{"compound": "Ga4PN3", "space_group": "P-43m, No. 215", "method": "DFT-PBE", "excess enthalpy over a mechanical mixture of F-43m GaP and F-43m GaN [meV atom⁻¹]": 199.0}
{"compound": "Ga4P3N", "space_group": "P-43m", "method": "DFT (r2SCAN)", "remark": "doubtful: it includes the strain energy of another functional's geometry", "excess enthalpy over a mechanical mixture of F-43m GaP and F-43m GaN [meV atom⁻¹]": 166.7}